Simulation summary

bilayer of H-MoSeTe (Te-Mo-Se from the bottom) on H-MoSeTe (Se-Mo-Te from the bottom) in AbA AcA stacking, stacking notation starts at the bottom, capitals mark anions
functional: optB86b-vdW
remark: not checked against measurements; sensitive to the choice of valence shells
energy relative to AbA BaB stacking: 90.18 meV per unit cell
interlayer spacing between the facing atomic planes: 4.144 Å

an antiparallel bilayer of H-WTe2 with its upper layer shifted 5/12 of the cell's long diagonal from AbA AcA stacking, sites lettered from the bottom, anions in capitals, AbA BaB is at 1/3
functional: r2SCAN+rVV10
remark: not checked against measurements
energy relative to AbA BaB stacking: 16.06 meV per unit cell
interlayer spacing between the facing atomic planes: 3.619 Å

a bilayer of H-MoSTe (S-Mo-Te from the bottom) on H-MoSTe (Te-Mo-S from the bottom) with its upper layer shifted 1/6 of the cell's long diagonal from AbA AcA stacking, sites lettered from the bottom, anions in capitals, AbA BaB is at 1/3
functional: r2SCAN+rVV10
remark: not checked against measurements
energy relative to AbA BaB stacking: 45.46 meV per unit cell
interlayer spacing between the facing atomic planes: 3.376 Å